At the r2SCAN level, type-I clathrate germanium shows a magnetic moment of 0.0 μB per atom.
At the r2SCAN level, hexagonal Zr₆RuTe₂ (#189) shows a formation energy of -0.7 eV per atom.
According to r²SCAN+rVV10, orthorhombic BiZn₃O₃F₅ (#31) has a volume of 12 Å³ per atom.
At the r2SCAN level, BaIrZn (P63/mmc) shows a volume of 25 Å³ per atom.
According to r2SCAN, the (112̄1) face of trigonal Ti₂TaO₂N (#152) has a surface energy of 2.3 J/m².
At the r2SCAN level, hexagonal Mo₇Al₆B₂₈ (#175) shows a bulk modulus of 235 GPa.
According to r2SCAN, tetragonal RaSm₅₀ (#87) (no spin) has a density of 7.37 g/cm³ and a states at Fermi level of 1.244 per eV per atom.
At the r2SCAN level, monoclinic Nd₂Be₂O₅ (#15) shows a formation energy of -3.3 eV per atom.
At the r2SCAN level, orthorhombic Y₃Zr₂Sn₂Bi (#63) shows a bulk modulus of 81 GPa.
According to HSE06, orthorhombic Cs₂NdScTe₄ (#51) (remark: 4f levels left out) has a calculated least direct gap of 1.77 eV and a calculated band gap with spin-orbit coupling of 1.48 eV.
According to G0W0 with spin-orbit coupling, monoclinic Li₈TlPb₂BiO₁₂ (#5) has a calculated band gap of 3.3 eV.
According to RPBE, the (100) surface of rock-salt HfC (Fm-3m) has an adsorption energy of whole N2 in RPBE of -0.08 eV.